Formula, Symmetry, System, Functional, Remark, Result
SiC, F-43m, "Te_Si at the (110) APB, translated along the interface relative to the ideal geometry, total charge 0", PBEsol on r²SCAN geometries, not checked against measurements; the reference site may not be converged; the charge may not stay on the guest, "segregation energy (on the site nearest the fault plane, negative if bound) -1.287 eV"
InP, F-43m, "Sb_In at the (110) APB, translated along the interface relative to the ideal geometry, total charge 0", PBEsol on r²SCAN geometries, not checked against measurements; the reference site may not be converged, "segregation energy (on the site nearest the fault plane, negative if bound) -0.410 eV"
Rh, Fm-3m, Rh-site Mg at the energy barrier top for 1/6[11-2] shear on (111), RPBE on r²SCAN geometries, not checked against measurements, "segregation energy (on the site nearest the fault plane, negative if bound) -0.118 eV"
CdTe, F-43m, "Fe on Cd's site at the intrinsic stacking fault on (111), charge +1", HSE06 on r²SCAN geometries, not checked against measurements, "segregation energy (on the site nearest the fault plane, negative if bound, from the side of the polar fault on which the guest's energy is lower) 0.005 eV; segregation energy (on the lowest site near the fault, negative if bound, from the side of the polar fault on which the guest's energy is lower) 0.002 eV"
TiN, Fm-3m, Ti-site Pd at the energy barrier top for 1/2[1-10] shear on (110), RPBE on r²SCAN geometries, not checked against measurements; a lower structure may be missing, "segregation energy (on the site nearest the fault plane, negative if bound) -1.510 eV; segregation energy (on the lowest site near the fault, negative if bound) -1.574 eV"
substitutional As at the Si site 0.6 Å below the Co/Si-terminated CoSi(100) surface, -, -, BEEF-vdW on rescaled rev-vdW-DF2 geometries, the same calculation in rev-vdW-DF2 missed its lab check on pure metals, "segregation energy (from the like site 4.4 Å deep, negative if this site is favored) -0.86 eV"
Ru, P63/mmc, Mg substituting for Ru at the (10-11) coherent twin boundary, PBEsol on r²SCAN geometries, not checked against measurements, "segregation energy (on the tighter site in the fault plane, negative if bound) -0.166 eV; segregation energy (on the lowest site near the fault, negative if bound) -0.206 eV"
Au, Fm-3m, Nb_Au at the (111) intrinsic stacking fault, PBEsol on r²SCAN geometries, not checked against measurements, "segregation energy (on the site nearest the fault plane, negative if bound) 0.085 eV; segregation energy (on the lowest site near the fault, negative if bound) 0.005 eV"
C, Fd-3m, "Hf_C at the (111) intrinsic stacking fault, net charge 0 e", PBEsol on rescaled r²SCAN geometries (VASP), not checked against measurements, "segregation energy (on the site nearest the fault plane, negative if bound) -0.975 eV"
AlN, F-43m, "Fe_Al at the (111) intrinsic stacking fault, net charge 0 e", PBEsol on r²SCAN geometries, not checked against measurements, "segregation energy (on the site nearest the fault plane, negative if bound) 0.123 eV; segregation energy (on the lowest site near the fault, negative if bound) -0.002 eV"
InAs, F-43m, "Sn_In at the (111) intrinsic stacking fault, net charge +1 e", HSE06 on r²SCAN geometries (VASP), not checked against measurements; uncertain by about 0.005 eV from the potential step across the fault, "segregation energy (on the site nearest the fault plane, negative if bound, from the side of the polar fault on which the guest's energy is lower) 0.015 eV; segregation energy (on the lowest site near the fault, negative if bound, from the side of the polar fault on which the guest's energy is lower) -0.001 eV"
NiAl, Pm-3m, "Mo_Ni at the (110) APB, 1/2[1-11] translation, with the structure then moved off ideal parallel to the fault plane", PBEsol on r²SCAN geometries, not checked against measurements, "segregation energy (on the site nearest the fault plane, negative if bound) -0.069 eV"
Ge in place of one Rh atom 0.8 Å below the Si-terminated MnP-type RhSi(011) surface, -, "axes b < a < c, Ge relaxes off the site", r²SCAN+rVV10 on rescaled rev-vdW-DF2 geometries, "the same calculation in rev-vdW-DF2 missed its lab check on pure metals; metastable, as the impurity lies lower away from the site; reference state: a whole plane shifted sideways, so it may depend on the slab's size; reference state: metastable, as a structure with a displaced host atom lies lower", "segregation energy (from the like site 3.3 Å deep, negative if this site is favored) -0.91 eV"
Mo, Im-3m, Li substituting for Mo at the (112) coherent twin boundary, PBEsol on r²SCAN geometries, not checked against measurements; the reference site may not be converged, "segregation energy (on the site nearest the fault plane, negative if bound) 0.149 eV; segregation energy (on the lowest site near the fault, negative if bound) -0.072 eV"
Ge, Fd-3m, "interstitial Ni at the coherent twin boundary on (111), charge 0", HSE06 on r²SCAN geometries (VASP), not checked against measurements, "segregation energy (on the lowest site in the fault, negative if bound) -0.118 eV"
Ti, P63/mmc, Cr solute atom at an Ti lattice site near the I2 SF on (0001), PBEsol on r²SCAN geometries, not checked against measurements; this method finds another magnetic state, "segregation energy (on the site nearest the fault plane, negative if bound) -0.006 eV; segregation energy (on the lowest site near the fault, negative if bound) -0.079 eV"